Computed values

| compound | system | theory | Ni-F distance at the transition state (a bond that the reaction forms) [Å] | Ni-F distance at the transition state (a bond that the reaction breaks) [Å] | lower bound on the transition state's imaginary frequency [cm-1] |
|---|---|---|---|---|---|
| NiAl(110) bearing 4.3 F per nm² on the terrace | etch step *NiF + *F → NiF2(g) (the Ni is an adatom, and takes F from the terrace), surface unit cell of 0.92 nm² | r2SCAN+rVV10 | 2.58 | 3.42 | 33 |